Computed values

the gas-phase dissociative electron attachment e⁻ + ZrCl2Br2 → ZrCl2Br + Br⁻ by ωB97M-V//ωB97X-D3(BJ) (remark: not checked against measurements) => thermochemical threshold energy at 0 K 0.85 eV
gas-phase dissociative electron attachment e⁻ + CuCp(OH) → CuCp⁻ + OH by ωB97M-V//ωB97X-D3(BJ) (remark: not checked against measurements; the double hybrid and the other functionals disagree; a structure keeps a stray imaginary mode) => thermochemical threshold energy at 0 K 2.11 eV
reaction CH<sub>2</sub>F<sub>2</sub>(g) + e⁻ → CH<sub>2</sub>F⁻(g) + F(g) by CCSD(T)//ωB97X-D3(BJ) (remark: not checked against measurements) => thermochemical threshold energy at 0 K 4.89 eV
the gas-phase ion-pair formation e⁻ + Ge(CH2SiMe3)Cl3 → Ge(CH2SiMe3)Cl2⁺ + Cl⁻ + e⁻ by ωB97M-V//ωB97X-D3(BJ) (remark: not checked against measurements) => thermochemical threshold energy at 0 K 7.55 eV
gas-phase dissociative ionization e⁻ + GaMe2(CH2SiMe3) → GaMe2⁺ + CH2SiMe3 + 2 e⁻ by B2GP-PLYP-D3(BJ)//ωB97X-D3(BJ) (remark: not checked against measurements) => thermochemical threshold energy at 0 K 9.19 eV
gas-phase dissociative electron attachment e⁻ + SiMeI → SiI + CH3⁻ by CCSD(T)//ωB97X-D3(BJ) (remark: not checked against measurements) => thermochemical threshold energy at 0 K 2.94 eV
gas-phase dissociative electron attachment e⁻ + InH2Et → InH2⁻ + C2H5 by B2GP-PLYP-D3(BJ)//ωB97X-D3(BJ) (remark: not checked against measurements) => thermochemical threshold energy at 0 K 1.15 eV
gas-phase dissociative electron attachment e⁻ + GeHMeCl2 → GeHCl2 + CH3⁻ by ωB97M-V//ωB97X-D3(BJ) (remark: not checked against measurements) => thermochemical threshold energy at 0 K 3.31 eV
the gas-phase ion-pair formation e⁻ + OtBu → tBu⁺ + O⁻ + e⁻, parent molecule: tert-butoxyl radical by CCSD(T)//ωB97X-D3(BJ) (remark: not checked against measurements) => thermochemical threshold energy at 0 K 9.31 eV
reaction Ge<sub>2</sub>H<sub>6</sub>(g) + e⁻ → GeH<sub>2</sub>(GeH<sub>3</sub>)⁻(g) + H(g) by B2GP-PLYP-D3(BJ)//ωB97X-D3(BJ) (remark: not checked against measurements) => thermochemical threshold energy at 0 K 1.43 eV
the gas-phase dissociative ionization e⁻ + InMeCl → InCl + CH3⁺ + 2 e⁻ by CCSD(T)//ωB97X-D3(BJ) (remark: not checked against measurements) => thermochemical threshold energy at 0 K 10.33 eV
the gas-phase dissociative electron attachment e⁻ + AlCl2(SH) → AlCl2 + SH⁻ by PBE0-D3(BJ)//ωB97X-D3(BJ) (remark: not checked against measurements) => thermochemical threshold energy at 0 K 1.68 eV
the gas-phase ion-pair formation e⁻ + SiHBr3 → SiHBr2⁺ + Br⁻ + e⁻ by B2GP-PLYP-D3(BJ)//ωB97X-D3(BJ) (remark: not checked against measurements) => thermochemical threshold energy at 0 K 8.18 eV
the gas-phase dissociative ionization e⁻ + PtHMe3 → PtHMe2⁺ + CH3 + 2 e⁻ by ωB97M-V//ωB97X-D3(BJ) (remark: not checked against measurements) => thermochemical threshold energy at 0 K 8.72 eV
gas-phase dissociative electron attachment e⁻ + B(allyl)Me2 → BMe2⁻ + allyl by ωB97M-V//ωB97X-D3(BJ) (remark: not checked against measurements) => thermochemical threshold energy at 0 K 3.73 eV
the gas-phase dissociative ionization e⁻ + Pt(OAc)2 → Pt(OAc)⁺ + OAc + 2 e⁻ by r2SCAN-D4//ωB97X-D3(BJ) (remark: not checked against measurements) => thermochemical threshold energy at 0 K 12.69 eV
polar dissociation of an isolated S(O)H<sub>2</sub> molecule to H<sub>2</sub>S⁺ and O⁻ by electron impact by r2SCAN-D4//ωB97X-D3(BJ) (remark: not checked against measurements) => thermochemical threshold energy at 0 K 11.71 eV
the gas-phase dissociative ionization e⁻ + IrO2F → IrO2 + F⁺ + 2 e⁻ by ωB97M-V//ωB97X-D3(BJ) (remark: not checked against measurements) => thermochemical threshold energy at 0 K 21.37 eV
gas-phase dissociative ionization e⁻ + P(OMe) → P + OCH3⁺ (rearranged) + 2 e⁻ by B2GP-PLYP-D3(BJ)//ωB97X-D3(BJ) (remark: not checked against measurements) => thermochemical threshold energy at 0 K 10.44 eV
gas-phase electron-impact dissociative ionization Mg(allyl) + e⁻ → allyl⁺ + Mg + 2e⁻ by ωB97M-V//ωB97X-D3(BJ) (remark: not checked against measurements) => thermochemical threshold energy at 0 K 8.39 eV
the gas-phase dissociative electron attachment e⁻ + BMe2(NEt2) → BMe(NEt2) + CH3⁻ by r2SCAN-D4//ωB97X-D3(BJ) (remark: not checked against measurements) => thermochemical threshold energy at 0 K 4.13 eV
the gas-phase ion-pair formation e⁻ + MgCl → Mg⁺ + Cl⁻ + e⁻ by PBE0-D3(BJ)//ωB97X-D3(BJ) (remark: not checked against measurements) => thermochemical threshold energy at 0 K 7.35 eV
reaction SnCl<sub>4</sub>(g) + e⁻ → SnCl<sub>3</sub>⁻(g) + Cl(g) by PBE0-D3(BJ)//ωB97X-D3(BJ) (remark: not checked against measurements) => thermochemical threshold energy at 0 K -0.51 eV
gas-phase dissociative electron attachment e⁻ + SeH(OtBu) → Se(OtBu) + H⁻ by CCSD(T)//ωB97X-D3(BJ) (remark: not checked against measurements) => thermochemical threshold energy at 0 K 2.22 eV